DFT results

compound, system, functional, remark, "ΔE(∞), reactants and products each at infinite separation [eV]"
"undercoordinated Ge atom (three bonds to Si, one dangling bond) near the boundary between SiO2 and the (001) surface of relaxed Si0.75Ge0.25", "0.5 Å into the Si0.75Ge0.25 from interface 2, total charge 0, reaction: Ge• + HCl → Ge-Cl + H", r2SCAN+rVV10, one path at one site in one model; not checked against measurements, 1.09